First-principles data

Within hybrid DFT (HSE06), an O vacancy with added H near the interface of SiO2 on the polar faces of GaN (interface 1 between GaN (Ga face, (0001)) and amorphous SiO$_2$, 0.7 Å into the SiO$_2$) (remark: one site in one model; includes a wider rearrangement of the stack; not checked against measurements) is found to have a binding energy (positive if bound) relative to interstitial H 3.9 Å into the amorphous SiO2 (Fermi level at the CBM of GaN) of 1.26 eV.